3C-silicon carbide, Ni(Si), 3C polytype, charge +1, spin 1/2, about C3v symmetry, nucleus: C with 4 Si at 1.89 Å, 4.78 Å from the atom with the most spin, mean of 3 alike
functional: HSE06
isotropic ¹³C hyperfine coupling constant: 4.59 MHz
axial component b of the carbon-13 hyperfine tensor (A∥ = a + 2b): 0.66 MHz
∫(ρ↑ − ρ↓) dV over the atom's Voronoi cell: 0.004 electrons
Ns↑ − Ns↓ in the atom's PAW sphere: 0.001 electrons
spin-up minus spin-down p occupation in the atom's PAW sphere: 0.002 electrons

C (space group Fd-3m), vanadium (V, which isn't a vacancy) on C's site, charge -1, spin 1, about Td symmetry, nucleus: C with 4 C at 1.53 to 1.55 Å, 4.38 Å from the atom with the most spin, mean of 12 alike
functional: HSE06
isotropic ¹³C hyperfine coupling constant: 0.64 MHz
axial component b of the carbon-13 hyperfine tensor (A∥ = a + 2b): 0.22 MHz
∫(ρ↑ − ρ↓) dV over the atom's Voronoi cell: 0.000 electrons